Calculated properties

formula; space group; system; functional; remark; result
Cr7Ga3; C2/m; -; r²SCAN; doubtful: two programs disagree under PBEsol; lattice parameter a 13.19 Å
BaSnCl4; P4/mmm; -; PET-MAD-S 1.6 (machine-learned potential); -; lowest optical phonon frequency at Γ (imaginary shown as negative) -69.21 cm⁻¹
HfTiMoPd; P4mm; +3.6% biaxial strain in the (001) plane, other dimensions held; r²SCAN; -; "⟨d_NN⟩ 2.827 Å; smallest first-neighbour distance of hafnium 2.890 Å; largest Hf–ligand distance in the first coordination shell 3.366 Å"
C7H3ClN2O2; P-1; (001) biaxial strain, ε = +0.75%; HSE06+D3; -; "computed minimum direct band gap 3.907 eV; hole effective mass (harmonic mean over directions) 3.271 m0; E_strain -0.110 meV atom⁻¹; mean in-plane normal stress in the tension-positive convention 0.141 GPa"